DFT results

At the r²SCAN+rVV10 level, LaScS2 (R-3m) shows a ρ of 4.88 g/cm^3, a decomposition energy (negative if stable) of 40 meV/atom, a cohesive energy of 5.92 eV per atom and a D(EF) of 0.45 per eV per atom.
At the r²SCAN level, La2Zn17 (R-3m) shows a ρ of 7.46 g/cm^3, a decomposition energy (negative if stable) of -2 meV/atom, a cohesive energy of 2.03 eV per atom and a D(EF) of 0.21 per eV per atom.
At the r²SCAN level, Ba2HfS4 (I4/mmm) shows a ρ of 4.99 g/cm^3, a decomposition energy (negative if stable) of -3 meV/atom and a cohesive energy of 5.42 eV per atom.
According to r²SCAN, SbHCO (Pmn21) has a ρ of 5.10 g/cm^3, a decomposition energy (negative if stable) of 774 meV/atom and a cohesive energy of 3.73 eV per atom.
According to r²SCAN, sodium auride (NaAu) (R-3m) has a ρ of 8.57 g/cm^3, a cohesive energy of 2.60 eV per atom and a D(EF) of 0.272 per eV per atom.
At the r²SCAN level, La12Sn4C3 (Im-3m) shows a ρ of 6.44 g/cm^3 and a D(EF) of 0.659 per eV per atom.
According to vdW-DF-cx, BiCl2F (Cm) has a ρ of 4.98 g/cm^3 and a decomposition energy (negative if stable) of 28 meV/atom.
According to r²SCAN+rVV10, BaBeAlI7 (P1) has a ρ of 4.22 g/cm^3.
According to r²SCAN+rVV10, CsCaSb (P63/mmc) has a ρ of 3.63 g/cm^3, a decomposition energy (negative if stable) of 236 meV/atom and a cohesive energy of 2.72 eV per atom.
At the r²SCAN level, Sb5Te4 (C2/m) shows a ρ of 6.09 g/cm^3, a decomposition energy (negative if stable) of 11 meV/atom, a cohesive energy of 2.51 eV per atom and a D(EF) of 0.03 per eV per atom.
At the r²SCAN level, wurtzite-derived zinc silicon nitride shows a ρ of 4.91 g/cm^3, a decomposition energy (negative if stable) of -206 meV/atom and a cohesive energy of 4.90 eV per atom.
At the r²SCAN+rVV10 level, ZrRe (Pm-3m) shows a ρ of 13.04 g/cm^3, a cohesive energy of 7.21 eV per atom and a D(EF) of 0.62 per eV per atom.
At the r²SCAN+rVV10 level, ZrBrCl (Pm) shows a ρ of 4.88 g/cm^3, a decomposition energy (negative if stable) of 5 meV/atom and a cohesive energy of 4.70 eV per atom.
At the r²SCAN level, Tl3IF2 (P-3m1) shows a ρ of 7.94 g/cm^3, a decomposition energy (negative if stable) of 79 meV/atom and a cohesive energy of 2.97 eV per atom.
According to r²SCAN, LiMg2Ga3 (P63/mmc) has a ρ of 4.14 g/cm^3, a cohesive energy of 2.41 eV per atom and a D(EF) of 0.315 per eV per atom.
According to r²SCAN+rVV10, RbAuC4 (P6/mmm) has a ρ of 5.21 g/cm^3, a decomposition energy (negative if stable) of -2 meV/atom, a cohesive energy of 6.02 eV per atom and a D(EF) of 0.20 per eV per atom.